We ran r²SCAN on the Ta-Ru-Pt compound Ta3Ru2Pt [Pmma] and found that its reflectance at 450 nm is 54 %, its reflectance at 550 nm is 56 %, its reflectance at 633 nm is 56 % and its reflectance at 650 nm is 56 %.
When CaEu(OH)2Cl2 [P3m1] is calculated with r²SCAN, the number of 5d electrons per europium atom in filled states is 0.9, the occupied Eu 5d band centre relative to the VBM is -6.26 eV, the number of 4f electrons per europium atom in filled states is 6.9, the occupied Eu 4f band centre relative to the VBM is -0.19 eV, the number of 2p electrons per oxygen atom in filled states is 5.1 and the occupied O 2p band centre relative to the VBM is -6.39 eV.